Relaxed structures from a DFT study of a neutral Sn atom on Ga's site in clean GaN(11-20)

They can include metastable forms and reference structures, such as a clean host or a free molecule. Learned potentials proposed many of the starting structures, and made any amorphous part.

A slab (Ga63H16N64Sn, net moment 1 μB), relaxed in r2SCAN+rVV10 with the first 32 atoms held:
144
Lattice="11.0051 0 0 0 10.3482 0 0 0 25" pbc="T T F"
H 1.093 2.071 6
H 6.595 2.071 6
H 4.41 4.658 6
H 9.912 4.658 6
H 1.093 7.245 6
H 6.595 7.245 6
H 4.41 9.832 6
H 9.912 9.832 6
H 4.145 2.281 6.458
H 9.648 2.281 6.458
H 1.357 4.868 6.458
H 6.86 4.868 6.458
H 4.145 7.455 6.458
H 9.648 7.455 6.458
H 1.357 10.042 6.458
H 6.86 10.042 6.458
Ga 3.668 0 7.284
Ga 9.171 0 7.284
N 3.668 1.949 7.284
N 9.171 1.949 7.284
Ga 1.834 2.587 7.284
Ga 7.337 2.587 7.284
N 1.834 4.536 7.284
N 7.337 4.536 7.284
Ga 3.668 5.174 7.284
Ga 9.171 5.174 7.284
N 3.668 7.123 7.284
N 9.171 7.123 7.284
Ga 1.834 7.761 7.284
Ga 7.337 7.761 7.284
N 1.834 9.71 7.284
N 7.337 9.71 7.284
Ga 0.894 0.027 8.868
Ga 6.395 0.026 8.864
N 0.935 1.973 8.891
N 6.437 1.972 8.884
Ga 4.606 2.618 8.864
Ga 10.114 2.617 8.864
N 4.566 4.562 8.893
N 10.067 4.561 8.894
Ga 0.894 5.204 8.868
Ga 6.395 5.207 8.864
N 0.937 7.149 8.892
N 6.44 7.149 8.892
Ga 4.607 7.79 8.868
Ga 10.112 7.79 8.867
N 4.566 9.736 8.893
N 10.067 9.737 8.893
N 3.673 1.973 10.444
Ga 7.352 2.622 10.44
N 7.332 9.737 10.447
Ga 3.656 0.022 10.475
Ga 9.167 0.026 10.479
N 9.183 1.98 10.46
Ga 1.843 2.614 10.47
N 1.824 4.562 10.453
N 7.326 4.568 10.456
Ga 3.657 5.203 10.476
Ga 9.167 5.203 10.48
N 3.678 7.15 10.453
N 9.183 7.15 10.454
Ga 1.841 7.785 10.478
Ga 7.35 7.788 10.471
N 1.823 9.735 10.452
N 6.386 1.945 11.995
Ga 4.546 2.618 12.046
Ga 10.134 2.619 12.038
Ga 6.401 5.237 12.038
Ga 6.404 10.326 12.043
Ga 0.924 0.02 12.059
N 0.943 1.971 12.061
N 4.583 4.563 12.061
N 10.085 4.563 12.066
Ga 0.925 5.199 12.062
N 0.926 7.147 12.061
N 6.423 7.173 12.057
Ga 4.576 7.785 12.06
Ga 10.099 7.784 12.053
N 4.569 9.733 12.062
N 10.091 9.733 12.056
N 1.839 4.555 13.645
N 3.669 7.142 13.644
N 9.179 7.168 13.646
N 1.832 9.731 13.647
Ga 3.668 0.018 13.673
N 9.27 1.938 13.654
N 3.682 1.972 13.654
Ga 1.84 2.608 13.674
Sn 7.334 2.607 13.695
N 7.334 4.657 13.651
Ga 3.676 5.194 13.676
Ga 9.208 5.23 13.676
Ga 1.834 7.778 13.668
Ga 7.334 7.781 13.674
N 7.335 9.755 13.651
Ga 9.199 10.318 13.672
Ga 0.92 0.015 15.245
N 4.583 4.555 15.25
N 10.09 4.558 15.249
Ga 0.931 5.192 15.246
N 0.928 7.142 15.246
Ga 4.579 7.775 15.245
N 0.952 1.967 15.263
Ga 4.546 2.613 15.283
Ga 10.139 2.615 15.284
Ga 6.402 5.229 15.33
N 6.426 7.167 15.252
Ga 10.097 7.775 15.255
N 4.56 9.726 15.253
N 10.085 9.727 15.263
Ga 6.401 10.311 15.277
N 6.383 1.927 15.352
N 1.856 4.543 16.844
N 3.66 7.125 16.836
N 9.171 7.122 16.847
N 1.831 9.712 16.847
Ga 3.649 0.006 16.915
Ga 9.149 0.004 16.91
N 3.67 1.951 16.88
N 9.174 1.953 16.858
Ga 1.863 2.602 16.925
N 7.34 4.542 16.857
Ga 3.695 5.184 16.934
Ga 9.143 5.175 16.913
Ga 7.34 7.744 16.933
Ga 1.852 7.767 16.895
N 7.34 9.701 16.862
Ga 7.36 2.623 16.995
Ga 0.738 0.118 18.238
Ga 0.761 5.304 18.229
Ga 4.771 7.86 18.231
Ga 10.261 7.879 18.24
Ga 6.222 0.097 18.253
Ga 4.772 2.741 18.286
Ga 10.274 2.715 18.258
N 0.931 1.927 18.45
N 10.103 4.524 18.431
N 0.931 7.116 18.436
N 6.425 7.11 18.447
N 4.55 9.676 18.444
N 10.075 9.692 18.443
N 6.418 1.902 18.472
N 4.599 4.543 18.452
Ga 6.402 5.224 18.589

A slab (Ga63H16N64Sn, net moment 1 μB), relaxed in r2SCAN+rVV10 with the first 32 atoms held:
144
Lattice="11.0051 0 0 0 10.3482 0 0 0 25" pbc="T T F"
H 1.093 2.071 6
H 6.595 2.071 6
H 4.41 4.658 6
H 9.912 4.658 6
H 1.093 7.245 6
H 6.595 7.245 6
H 4.41 9.832 6
H 9.912 9.832 6
H 4.145 2.281 6.458
H 9.648 2.281 6.458
H 1.357 4.868 6.458
H 6.86 4.868 6.458
H 4.145 7.455 6.458
H 9.648 7.455 6.458
H 1.357 10.042 6.458
H 6.86 10.042 6.458
Ga 3.668 0 7.284
Ga 9.171 0 7.284
N 3.668 1.949 7.284
N 9.171 1.949 7.284
Ga 1.834 2.587 7.284
Ga 7.337 2.587 7.284
N 1.834 4.536 7.284
N 7.337 4.536 7.284
Ga 3.668 5.174 7.284
Ga 9.171 5.174 7.284
N 3.668 7.123 7.284
N 9.171 7.123 7.284
Ga 1.834 7.761 7.284
Ga 7.337 7.761 7.284
N 1.834 9.71 7.284
N 7.337 9.71 7.284
Ga 6.387 5.212 8.835
Ga 0.895 0.027 8.87
Ga 6.392 0.029 8.864
N 0.939 1.972 8.891
N 6.434 1.973 8.888
Ga 4.602 2.614 8.872
Ga 10.115 2.611 8.869
N 4.562 4.564 8.9
N 10.073 4.558 8.884
Ga 0.893 5.204 8.863
N 0.937 7.148 8.892
N 6.438 7.152 8.898
Ga 4.602 7.794 8.872
Ga 10.114 7.793 8.868
N 4.563 9.736 8.894
N 10.067 9.736 8.892
N 7.368 4.533 10.385
Ga 3.651 0.026 10.478
Ga 9.176 0.025 10.487
N 3.669 1.974 10.451
N 9.193 1.973 10.459
Ga 1.83 2.608 10.486
Ga 7.357 2.566 10.469
N 1.801 4.559 10.454
Ga 3.615 5.207 10.462
Ga 9.207 5.205 10.471
N 3.675 7.153 10.459
N 9.179 7.152 10.457
Ga 1.83 7.789 10.486
Ga 7.361 7.826 10.46
N 1.819 9.736 10.457
N 7.328 9.762 10.456
Ga 0.914 0.021 12.07
Ga 6.416 0.03 12.074
N 0.921 1.972 12.069
N 6.425 2 12.073
Ga 4.557 2.56 12.074
Ga 10.092 2.607 12.076
N 4.482 4.527 12.067
N 10.073 4.561 12.073
Ga 0.91 5.195 12.074
Sn 6.418 5.185 12.092
N 0.919 7.143 12.065
N 6.422 7.24 12.066
Ga 4.548 7.823 12.071
Ga 10.091 7.784 12.073
N 10.082 9.731 12.068
N 4.573 9.758 12.066
N 3.667 7.142 13.647
Ga 3.66 0.017 13.69
Ga 9.182 0.014 13.682
N 3.663 1.964 13.665
N 9.186 1.962 13.66
Ga 1.825 2.599 13.685
Ga 7.35 2.558 13.717
N 1.814 4.55 13.658
Ga 3.629 5.195 13.72
Ga 9.215 5.193 13.714
N 9.17 7.141 13.653
Ga 1.824 7.778 13.679
Ga 7.351 7.813 13.718
N 1.827 9.726 13.65
N 7.335 9.75 13.656
N 7.381 4.521 13.756
Ga 0.909 0.013 15.25
Ga 6.41 0.012 15.268
N 0.928 1.962 15.262
N 6.427 1.957 15.275
Ga 4.592 2.601 15.265
Ga 10.097 2.598 15.268
N 10.093 4.547 15.28
N 4.582 4.552 15.254
Ga 0.919 5.186 15.27
N 0.923 7.137 15.252
N 6.426 7.137 15.252
Ga 4.589 7.775 15.254
Ga 10.091 7.773 15.261
N 4.572 9.724 15.253
N 10.076 9.722 15.259
Ga 6.413 5.191 15.365
N 3.661 7.12 16.837
N 1.832 9.709 16.844
Ga 3.65 0.007 16.911
Ga 9.145 0 16.913
N 9.173 1.944 16.864
N 3.676 1.95 16.859
Ga 1.864 2.594 16.913
Ga 7.352 2.603 16.941
N 1.858 4.538 16.853
N 7.34 4.534 16.899
Ga 3.693 5.178 16.943
Ga 9.143 5.168 16.938
N 9.168 7.117 16.855
Ga 7.338 7.742 16.937
Ga 1.853 7.764 16.901
N 7.336 9.697 16.852
Ga 0.74 0.117 18.239
Ga 6.221 0.094 18.245
Ga 0.764 5.294 18.244
Ga 4.767 7.861 18.236
Ga 10.263 7.875 18.245
Ga 4.773 2.732 18.271
Ga 10.274 2.708 18.253
N 0.936 1.925 18.444
N 6.42 1.899 18.444
N 0.933 7.109 18.439
N 6.42 7.104 18.449
N 4.548 9.676 18.444
N 10.078 9.687 18.443
N 4.595 4.533 18.459
N 10.106 4.517 18.452
Ga 6.391 5.22 18.586
